DFT results

Compound & Space group & System & Theory & Remark & ΔHf [eV per atom] \\
\hline
Ca3MgS2O2 & Cmmm & - & MACE-MPA-0 (machine-learned potential) & - & -2.19 \\
Co8Fe4Si3Ge & P4/mmm, #123 & - & DFT-r2SCAN & - & -0.30 \\
Sn5CdTe6 & C2/m & - & DFT-PBEsol & - & -0.28 \\
Ta2CrS6 & C2/m, #12 & - & r2SCAN+D3(BJ) & - & -1.19 \\
PdNiGeSi & Pmn2_1, #31 & - & DFT-PBEsol & - & -0.48 \\
ordered HgSe0.5Te0.5 & Pmn2_1, #31 & - & LAK & doubtful: it includes the strain energy of another functional's geometry & -0.02 \\
BiIn2SbTe6 & Pm & sheet, 1 layer & r2SCAN+D3(BJ) & - & -0.23 \\
Mg7In2 & P-31m, #162 & - & SevenNet-0 (machine-learned potential) & - & -0.04 \\
Ba3Au2In7 & R-3m, #166 & - & DFT-r2SCAN & - & -0.55 \\
Zr4Co3NiBi4 & P-43m & - & DFT-PBEsol & - & -0.46 \\
ScIn2N3 & P-3m1, #164 & - & DFT (LDA) & doubtful: it includes the strain energy of another functional's geometry & -0.75 \\
KNa2YBr6 & R3, #146 & - & DFT-r2SCAN & - & -2.10 \\
Zr3InC & Pm-3m & - & SevenNet-l3i5 (machine-learned potential) & - & -0.61 \\
Y2FeC2 & C2/m, #12 & - & DFT-PBEsol & - & -0.36 \\
Co7Cu3 & P3m1, #156 & - & PET-OMat-S (machine-learned potential) & - & 0.05 \\
Mg3Y3CuZn2 & P-62m, #189 & - & r2SCAN+SOC & doubtful: it includes the strain energy of another functional's geometry & -0.30 \\
MgRh2 & Fd-3m, #227 & - & WC & - & -0.22 \\
LaScIn & P4/nmm, #129 & - & DFT-HSE06 & doubtful: it includes the strain energy of another functional's geometry & -0.44 \\
Ta3TeSe5 & Cm, #8 & - & rVV10 & - & -0.66 \\
Nb3Mo2Ru & Cmmm, #65 & - & DFT-HSE06 & doubtful: it includes the strain energy of another functional's geometry & -0.30 \\
BaCa3Au2O4Cl2 & Pm & - & DFT-HSE06 & - & -2.16 \\
Ti3Se2 & I4/mmm, #139 & - & mBEEF & doubtful: it includes the strain energy of another functional's geometry & -0.93 \\
LaNbMnGe2 & I-4m2, #119 & - & DFT-PBEsol & - & -0.49 \\
Ga2Ge2O7 & C2/m & - & DFT-PBEsol & - & -1.75 \\